Computed values

When AgInS$_2$ (R-3m, rhombohedral) is calculated with WC (remark: doubtful: the average over energy may be far from the value at the Fermi level itself, and can even change the other way), the density of states within about 0.4 eV of the Fermi level is 0.260 states/eV per atom.

We ran MACE-MPA-0 (machine-learned potential) on U2CuAuSn2 (P-3m1) (2 + 2 superlattice) and found that its bulk modulus is 103 GPa.